First-principles data

DFT (PBE) predicts that LiC (Immm, No. 71) has a computed energy gap of 3.30 eV.